DFT results

1. Cs8Mg3Cd9Te4S12 (Pc): r2SCAN+rVV10 formation energy -1.13 eV/atom
2. Sr6Mg20In3 (R-3m): DFT-r2SCAN formation energy -0.17 eV/atom
3. BaSrSiO4 (P3): DFT-r2SCAN formation energy -3.23 eV/atom
4. CsGaTeS (C2/m): DFT-r2SCAN formation energy -1.06 eV/atom
5. LiLa4Zn3 (I4/mmm): DFT-r2SCAN formation energy -0.24 eV/atom
6. WPt3 (Cm): DFT-r2SCAN formation energy -0.29 eV/atom
7. Sn2Ta2O7 (P2_1/c): DFT-r2SCAN formation energy -2.42 eV/atom
8. Ba5AgSi2O (I4/mcm): r2SCAN+rVV10 formation energy -0.90 eV/atom
9. Ca4Mg31Al6 (P321): DFT-r2SCAN formation energy -0.05 eV/atom
10. Gd8Lu4Al17Si3O45N3 (P1): DFT-r2SCAN formation energy -3.37 eV/atom
11. ScFeP (Pnma): DFT-r2SCAN formation energy -1.07 eV/atom
12. lutetium sesquitelluride (C2/m): r2SCAN+D4 formation energy -1.50 eV/atom
13. Al3NbO4(PO4)2 (P2/c): DFT-r2SCAN formation energy -2.89 eV/atom
14. Sc2TaNb20S40 (P-1): DFT (LDA) formation energy -1.32 eV/atom
15. 4H-BaGeO3 (P63/mmc): DFT-r2SCAN formation energy -2.39 eV/atom
16. TlCu9MgMnSb4S13 (C2): DFT-HSE06 formation energy -0.45 eV/atom
17. HgCd2F6 (P3_112): r2SCAN+rVV10 formation energy -2.24 eV/atom
18. NbBC (Cmcm): DFT-r2SCAN formation energy -0.36 eV/atom
19. Sr3La8Al16Th5O48 (I-42m): DFT-r2SCAN formation energy -3.54 eV/atom
20. PtPb2Bi2 (P4bm): r2SCAN+rVV10 formation energy -0.14 eV/atom
21. Co8Ir (I4/mmm): DFT-r2SCAN formation energy 0.01 eV/atom
22. lanthanum oxide iodide (R-3m): DFT-r2SCAN formation energy -2.94 eV/atom
23. NASICON-type NaTi2(AsO4)3: DFT-r2SCAN formation energy -2.10 eV/atom
24. La7Ti8Sb8O45(BO3) (P3): DFT-HSE06 formation energy -2.61 eV/atom
25. CuScTi10O22 (C2/m): r2SCAN+U formation energy -3.20 eV/atom
26. SrCu4Al (Cmmm): DFT-r2SCAN formation energy -0.14 eV/atom
27. NaSr2(SO4)(SeO4)(OH) (P3_121): DFT-r2SCAN formation energy -1.96 eV/atom
28. Pd5BiS2 (I4/mmm): r2SCAN+rVV10 formation energy -0.26 eV/atom
29. PbZn4SnO4 (P1): r2SCAN+rVV10 formation energy -1.23 eV/atom
30. Li3MnScTiO6 (C2): r2SCAN+U formation energy -2.83 eV/atom
31. Cd2Pt2O7 (Fd-3m): DFT-r2SCAN formation energy -0.86 eV/atom
32. Gd12Al17Si3O45N3 (P1): DFT-r2SCAN formation energy -3.36 eV/atom